Calculated properties

HSE06 hybrid DFT run on wurtzite aluminum nitride (space group P6₃mc), complex formed by a gallium-on-aluminum substitution and a sulfur-on-nitrogen substitution (Ga_Al–S_N), charge 0, spin 1/2, about Cs symmetry, nucleus: N with 3 Al at 1.85 to 1.89 Å and 1 Ga at 1.96 Å, 1.96 Å from the atom with the most spin, mean of 2 alike finished: isotropic ¹⁴N hyperfine coupling a = 48.6 MHz, axial ¹⁴N hyperfine coupling b (A∥ = a + 2b) = 3.95 MHz, quadrupole coupling eQVzz/h of ¹⁴N = 0.94 MHz, field-gradient asymmetry η = 0.38, net spin on the atom (in its Voronoi cell) = 0.091 electrons, net s spin on the atom (in its PAW sphere) = 0.016 electrons
PBEsol on HSE06 geometries run on hexagonal gallium nitride, complex formed by an arsenic-on-nitrogen substitution and hydrogen at an interstitial site (As_N–Hᵢ), charge 0, spin 1/2, about Cs symmetry, nucleus: N with 4 Ga at 1.93 to 1.95 Å, 4.75 Å from the atom with the most spin, mean of 2 alike (remark: this charge is never the stable one) finished: isotropic ¹⁴N hyperfine coupling a = 8.27 MHz, axial ¹⁴N hyperfine coupling b (A∥ = a + 2b) = 0.47 MHz, quadrupole coupling eQVzz/h of ¹⁴N = -0.35 MHz, net spin on the atom (in its Voronoi cell) = 0.012 electrons
r2SCAN on HSE06 geometries run on h-boron nitride (space group P6₃/mmc), complex formed by an aluminum-on-boron substitution and a vacant nitrogen site (Al_B–Va_N), at the measured lattice, charge 0, spin 1/2, about C2 symmetry, nucleus: N with 2 B at 1.41 to 1.43 Å and 1 Al at 1.79 Å, 2.9 Å from the atom with the most spin, mean of 2 alike (remark: in a test radical the isotropic part was over 25% off the all-electron value) finished: isotropic ¹⁴N hyperfine coupling a = 2.94 MHz, axial ¹⁴N hyperfine coupling b (A∥ = a + 2b) = 0.64 MHz